Computed values

Q: What does r²SCAN give for Na solute in ZrC [#225] (Δμ_i ≤ 0 and vacancy E_f ≥ 0 as the only bounds on the rich limits, no limits from other compounds) (remark: not checked against measurements)?
A: The equilibrium activation energy of diffusion as an interstitial, from its most stable site (Zr-rich) is 2.62 eV and the equilibrium activation energy of diffusion as an interstitial, from its most stable site (C-rich) is 3.76 eV.

Q: What does optB88-vdW//rev-vdW-DF2 give for CHCCHO* dissociation to CHCCO* + H* at the (100) surface of rhodium (remark: the same calculation in rev-vdW-DF2 missed its lab check)?
A: The activation barrier from the adsorbed reactant is 0.86 eV and the energy of the transition state relative to the gas-phase reactant is -3.01 eV.

Task: estimate the ωB97M-V//ωB97X-D3(BJ) result for the gas-phase conversion of CrO₂Cl₂ to CrO₂(NH₂NH)Cl via protonolysis by N₂H₄ with release of HCl (remark: this method missed its lab check on transition metals' reaction enthalpies).
Answer: reaction enthalpy at 298 K -15.6 kJ/mol, Gibbs energy of reaction at 100 °C and 1 bar -7.6 kJ/mol, Gibbs energy of reaction at 200 °C and 1 bar -5.5 kJ/mol, Gibbs energy of reaction at 300 °C and 1 bar -3.5 kJ/mol and Gibbs energy of reaction at 400 °C and 1 bar -1.7 kJ/mol

Q: What does HSE06 on r2SCAN geometries give for an In atom (bonded to 5 O; 2.86 Å from the defect) at interstitial H (charge +1; as a hydroxyl; nearest metals In at 2.6 Å, Ga at 2.6 Å, Ga at 2.7 Å, In at 2.9 Å and In at 2.9 Å) in amorphous indium gallium oxide with an atomic In:Ga ratio of 3:1 (remark: such values missed their lab check, which had only other elements; a learned potential made the glass)?
A: The quadrupole coupling C_Q of ¹¹⁵In is 155 MHz.

Q: What does ωB97M-V//r2SCAN+rVV10 give for the etch reaction GaF3(s) + 3 C2H6(g) → Ga(C2H5)3(g) + 3 HF(g) of bulk GaF3 [R-3c] (remark: only r2SCAN+rVV10 has a lab check's verdict)?
A: The overall reaction energy per atom removed is 5.75 eV.

Q: What does rev-vdW-DF2//r2SCAN+rVV10 give for the reaction Ge (adatom) + Ga (top layer) → Ge (top layer) + Ga (adatom) (an adatom's exchange into the top layer) on unpassivated clean GaN(11-20) surface (in-plane supercell area 1.14 nm²) (remark: not checked against measurements)?
A: The activation barrier (largest rise from a minimum to a saddle) is 1.11 eV and the reverse barrier (largest rise from a minimum to a saddle) is 1.64 eV.

Q: What does r2SCAN+rVV10 give for the reaction Ge-S + H2 → Ge-H + H-S of one molecule with one Ge-S bond in glassy GeS₂ (transition state for attack on a representative 2.26 Å Ge–S bond, attacked Ge coordinated by 4 S, leaving S by 2 Ge at 82° to that bond) (remark: a learned potential made the glass)?
A: The Bader charge of the attacked Ge is 1.39 e, the Bader charge of the leaving S is -0.81 e, the Bader charge of the molecule's attacking H is -0.09 e and the Bader charge of the transferred H is 0.08 e.

Task: estimate the r²SCAN result for a He interstitial defect (Heᵢ) in Ta [#136] (additional low-lying site, He in 4-fold Ta coordination, offset by 1.88 Å from the nearest unrelaxed Ta position) (remark: rough, from a coarse k-mesh).
Answer: relaxation volume 5.1 Å³

Q: What does r2SCAN with a full core hole give for a hydroxyl's O at interstitial H (charge +1) in amorphous indium gallium oxide with an atomic In:Ga ratio of 1:1 (remark: such values missed their lab check; a learned potential made the glass; some sites include a lasting rearrangement of the glass)?
A: The centroid of the O K-edge absorption (over 528 to 548 eV, with 1 eV broadening, calibrated to ZnO's measured peak, mean over the 5 sites where it's bonded to 2 In) is 539.26 eV, the centroid of the O K-edge absorption (over 528 to 548 eV, with 1 eV broadening, calibrated to ZnO's measured peak, mean over the 9 sites where it's bonded to 2 In and 1 Ga) is 539.60 eV, the centroid of the O K-edge absorption (over 528 to 548 eV, with 1 eV broadening, calibrated to ZnO's measured peak, mean over the 5 sites where it's bonded to 3 In) is 539.18 eV, the centroid of the O K-edge absorption (over 528 to 548 eV, with 1 eV broadening, calibrated to ZnO's measured peak, mean over the 9 sites where it's bonded to 1 In and 1 Ga) is 539.69 eV, the shift of the onset of the O K-edge absorption (relative to the same atom without the defect, mean over 32 sites) is 1.85 eV and the shift of the onset of the O K-edge absorption (relative to the same atom without the defect, lowest of 32 sites) is 0.77 eV.

Task: estimate the r²SCAN result for interstitial molecular N₂ in amorphous In-Ga-Zn-O with In:Ga:Zn of 2:1:2 (Q = 0, molecular N₂ configuration, N–metal coordination number 0 for both atoms) (remark: a learned potential made the glass).
Answer: N-N bond length 1.095 Å, highest harmonic wavenumber of the defect's atoms, with the host held 2380 cm-1 and mean Bader charge of that N -0.05 e

Task: estimate the PBEsol (partly with r2SCAN force constants) + T-matrix and Boltzmann transport result for Sb at the Zn position (Sb_Zn) in ZnInGaO₄ [#160] (ordered supercell, q = +2, 1 unpaired e⁻, free carriers excluded as phonon scatterers, averaged over all directions) (remark: the same calculation in r2SCAN missed its lab check on dopants that give free carriers; the defect's scattering is probably a little low; leaves out scattering by the defect's spin or reorientation; the real, disordered material conducts heat much less well).
Answer: lattice thermal conductivity at 300 K (1e17 defects/cm³) 22.7 W/(m K), lattice thermal conductivity at 300 K (1e18 defects/cm³) 22.5 W/(m K), lattice thermal conductivity at 300 K (1e19 defects/cm³) 21.1 W/(m K), lattice thermal conductivity at 300 K (1e20 defects/cm³) 15.4 W/(m K) and lattice thermal conductivity at 300 K (1e21 defects/cm³) 7.45 W/(m K)

Task: estimate the rev-vdW-DF2 on r2SCAN+rVV10 geometries result for one Ne atom in glassy SnO₂ (remark: not checked against measurements; a learned potential made the glass).
Answer: barrier to permeation (highest point of the easiest path through the glass, relative to the free gas, median over 5 cells) 2.95 eV and barrier to diffusion (highest point of the easiest path through the glass, relative to the lowest site, median over 5 cells) 2.23 eV

Task: estimate the r²SCAN result for an O atom (bonded to 3 Ga; 2.03 Å from the defect) at an O vacancy (charge 0; the missing O was bonded to 3 Ga; nearest metals Ga at 1.4 Å, Ga at 1.7 Å, Ga at 2.3 Å, Ga at 3.3 Å and Ga at 3.4 Å) in amorphous Ga2O3 (remark: such values missed their lab check; a learned potential made the glass; includes a lasting rearrangement of the glass).
Answer: quadrupole coupling C_Q of ¹⁷O 4.76 MHz and field-gradient asymmetry η 0.81

Q: What does LAK on r2SCAN geometries give for a Ga atom (bonded to 5 O; to 4 O without the defect; 3.43 Å from the defect) at interstitial H (charge -1; as H on metal; nearest metals Ga at 1.6 Å, Ga at 2.5 Å, Zn at 2.7 Å, Ga at 2.8 Å and Zn at 3.0 Å) in amorphous gallium zinc oxide with an atomic Ga:Zn ratio of 1:1 (remark: such values missed their lab check; a learned potential made the glass; usually not the lowest form at this charge; includes a lasting rearrangement of the glass)?
A: The quadrupole coupling C_Q of ⁷¹Ga is -21.5 MHz.

Q: What does r2SCAN+rVV10 give for zinc blende ZnO with Na on 16.7% of the cation sites and Ga on 16.7% of the cation sites (stress-free, one quasi-random Zn32Na8Ga8O48 cell) (remark: not checked against measurements)?
A: The lattice constant a is 4.592 Å.

Task: estimate the B3LYP-D4/C-PCM result for the transition state in the aqueous oxidation of the Si-Ge bond of SiH2(GeH3)-GeH3 (a cluster model of SiGe) by H2O2 (no further explicit waters, etchant at 1 mol/L, one-step oxidation; at this point: Si-O forms, Ge-O forms, Si-Ge breaks and O-O breaks).
Answer: Si-Ge distance (bond to the leaving group) 2.414 Å, magnitude of the imaginary frequency 146 cm-1, Si-O distance (forming bond) 2.138 Å and angle between the forming bond and the bond to the leaving group 77 degrees

Q: What does PBEsol on HSE06 geometries give for a C–Ca defect pair (C_N–Ca_Al) in AlN (charge +1, spin 1/2, about Cs symmetry, nucleus: Al with 4 N at 1.86 to 1.94 Å, 1.94 Å from the atom with the most spin) (remark: this charge is never the stable one)?
A: The quadrupole coupling eQVzz/h of ²⁷Al is 7.79 MHz and the net spin on the atom (in its Voronoi cell) is 0.001 electrons.

Q: What does rev-vdW-DF2 give for the band of the Si-O stretch of OH bonded to Si (the lower in wavenumber of 2 such; one mode per cell) at the reacting site after the step O-H* + SiMe2(NMe2)2 → O-SiMe(NMe2)2* + CH4 on amorphous SiO₂ surface with 4.1 OH groups per nm² (1.5 nm² per periodic cell) (remark: one small patch, and a learned potential made the glass; the product may have lower forms)?
A: The mean length of the stretching bonds is 1.638 Å.

Q: What does r²SCAN give for the (100) surface of Cu3Sn [Pmmn] (D0a structure, axes b < c < a, 16.4 Å slab, relaxed in the 1×1 cell, cut between atomic planes 1.35 Å apart, with Cu and Sn outermost on one side and Cu on the other, on the side cut with Cu outermost, for the outermost Cu atom)?
A: The outward displacement from the bulk site is -0.28 Å, the lateral displacement from the bulk site is 0.25 Å, the Bader charge is -0.07 e and the shortest Cu-Cu distance is 2.409 Å.

Q: What does RPBE//rev-vdW-DF2 give for CH₂OH adsorbed on Ru(10-15) precovered with 2,3-dimethylbutadiene at 1.2 molecules per nm² (1.69 nm² cell, dmbd: 2,3-dimethylbutadiene) (remark: the same calculation in rev-vdW-DF2 missed its lab check on clean surfaces; the clean surface's cell may differ in width)?
A: The change in adsorption energy from the clean surface (positive if weaker) is 0.04 eV.

Q: What does r2SCAN+rVV10 give for a single W adatom on Cu(100) with a quarter monolayer of N (remark: not checked against measurements; the adatom is metastable, as it's lower once it enters or rearranges the surface; the added element's arrangement is assumed)?
A: The hopping diffusion barrier in the easiest direction is 1.640 eV.

Q: What does LDA on r2SCAN+rVV10 geometries give for a free-standing (-111) film of 6 cation layers cut from monoclinic (P21/c) HfO2 (with 2 H2O taken up on each face, doped with 2 La for Hf and 1 O vacancy per 44 Å² cell, dopants in the outermost cation layer) (remark: not checked against measurements; includes a lasting rearrangement of the host)?
A: The solution energy (taking up hexagonal La2O3 and giving off monoclinic HfO2) is -0.233 eV per La.

Task: estimate the r2SCAN+rVV10 result for the ligand transfer O* + SO2Cl2 → O-SO2Cl* + Cl*, which hands Cl to a top W atom (originally bonded to 5 O) on clean (001)-oriented slab of monoclinic WO₃ (1.08 nm² slab cell) (remark: not checked against measurements).
Answer: activation barrier (from the adsorbed state) 1.87 eV, transition-state energy (relative to the separated reactants) 1.05 eV, reverse barrier 2.27 eV and overall barrier (largest rise from any state to a later one) 1.87 eV

Task: estimate the B3LYP-D4/C-PCM result for the first intermediate in the aqueous cleavage of the Ge-Ge bond of GeH3-GeH3 (a cluster model of germanium) by F⁻ with NH4⁺ (3 further explicit waters, etchant at 1 mol/L, its parts already together, direct path with no adduct; at this point: with the bond broken and a new group on the center).
Answer: Ge-Ge distance (bond to the leaving group) 3.556 Å, Ge-F distance (new bond) 1.868 Å and angle between the new bond and the bond to the leaving group 161 degrees